Computed values

InMe3 adsorbed on amorphous Si3N4 with 4.3 NH2 and 4.3 NH per nm² (associative (non-dissociative) adsorption at 0.86 nm⁻²) was studied in HSE06-D3//r²SCAN+rVV10 (remark: not checked against measurements; one small patch, and a learned potential made the glass; the surface is metastable, as it has a lower form; at best metastable, as a reacted form is lower in r2SCAN+rVV10), where its E_ads (negative for stable adsorption) equals -1.38 eV.

Within rev-vdW-DF2, Al(acac)Cl2 adsorbed on Al-terminated θ-CuAl2(001) (acac: acetylacetonate) (remark: this method missed its lab check on binding energies; an adsorbate has partly split) is found to have an adsorption Gibbs free energy ΔG_ads(T, p) at T = 200 °C and p = 10 Pa, harmonic approximation of -0.55 eV, an adsorption Gibbs free energy ΔG_ads(T, p) at T = 300 °C and p = 10 Pa, harmonic approximation of -0.24 eV and an adsorption Gibbs free energy ΔG_ads(T, p) at T = 400 °C and p = 10 Pa, harmonic approximation of 0.07 eV.

The complex formed by an O vacancy and a B dopant on a Si site (VO–BSi) in alpha-quartz SiO2 (space group P3221) (total magnetic moment 0 μB for q = +1 and 1 μB for q = 0, metastable configuration at q = 0) was studied in DD-r²SCAN (remark: such values missed their lab check), where its Franck-Condon photoionization energy for electron release from charge 0 equals 6.92 eV and its vertical luminescence energy for valence-band hole capture, initial defect charge 0 equals 3.67 eV.

The reaction MoO2Cl2 → MoO2Cl* + Cl* at a full inhibitor layer of trichloro(propyl)silane (bound by Si(nPr)Cl3 → SiC3H7* + 3 Cl*; 2.0 per nm²) on clean (110) surface of molybdenum (cell footprint 1.54 nm², gas pressure set to 10 Pa) was studied in transition-state theory on r²SCAN+rVV10 (remark: not checked against measurements; from a constrained structure, not a true saddle; the inhibitors move aside, over an unknown barrier; the top may be a constrained point on the way into the layer; with estimated vibrations), where its log₁₀ of the Arrhenius prefactor for the surface reaction starting from the adsorbed state, in s⁻¹, at 400 °C equals 12.2 and its log10[k(400 °C)/s⁻¹] for the adsorbed precursor state reacting equals 11.0.

A Mg atom (in HMgO; bonded to O, and to 3 O of the surface) of the adsorbed product of the step O-Mg(C5H5)* + H2O → O-Mg(OH)* + CpH (earlier: MgCp2 binds at O-H and loses Cp as CpH) on amorphous InGaZnO4 with a surface OH density of 6.9 nm⁻² (adsorbate coverage of 0.86 per nm²) was studied in PBEsol ΔSCF on r²SCAN+rVV10 geometries (remark: not checked against measurements; one small patch, and a learned potential made the glass; the surface is metastable, as it has a lower form; the product may have lower forms), where its core-level Mg 2p3/2 binding-energy shift (relative to Mg bonded to 10 C in gaseous MgCp2) equals -1.05 eV.

the gas-phase reaction Sn(C5Me5)2 → Sn(C5Me5) + C5Me5 was studied in PBE0-D3(BJ) (remark: not checked against measurements), where its bond dissociation enthalpy at 298 K equals 229.9 kJ mol⁻¹ and its ΔS of reaction at T = 298 K and p = 1 bar equals 210 J/(mol K).

An In atom (neighbours O at 2.04, 2.09, 2.13, 2.16 and 2.21 Å; nearest metal Ga at 2.99 Å; 4.52 Å from the defect) at an O vacancy (charge +1; the missing O was bonded to 4 Zn; nearest metals Zn at 1.8 Å, Zn at 2.1 Å, Zn at 2.7 Å, Zn at 2.8 Å and Ga at 3.5 Å) in amorphous InGaZnO_x (In/Ga/Zn molar ratio 1/3/6) was studied in LAK on r²SCAN geometries (remark: a learned potential made the glass; this form is never the stable one in HSE06), where its s-orbital spin population in the atom's PAW sphere equals 0.004 electrons, its p-projected spin density integrated over the atomic PAW sphere equals 0.003 electrons and its d-orbital spin population in the atom's PAW sphere equals 0.001 electrons.

The reaction O-H* + MoO2Cl2 → O-MoO2Cl* + HCl (first ligand exchange) on hydroxylated monoclinic HfO2(001), with 7.6 bridging OH per nm² (1.06 nm² cell) was studied in r²SCAN+rVV10, where its zero-point vibrational energy (ZPVE) correction to the barrier height, measured from the adsorbed state equals -0.13 eV, its difference in zero-point energy between the transition state and the separated reactants equals -0.08 eV, its ZPE(adsorbed state before reaction) − ZPE(separated reactants) equals 0.04 eV and its zero-point correction to ΔE_rxn, from the separated reactants to the separated products equals -0.12 eV.